Computed values

| crystal | case | method | remark | ΔE_seg from a substitutional site in bulk NiAl (negative = attractive) [eV] |
|---|---|---|---|---|
| Sn substituting for Ni at the Σ5 (310)[001] symmetric tilt grain boundary in NiAl with the CsCl structure | substituted for Ni where the boundary is most open, one solute atom per 0.78 nm² of grain boundary | DFT-r2SCAN | not checked against measurements | -1.54 |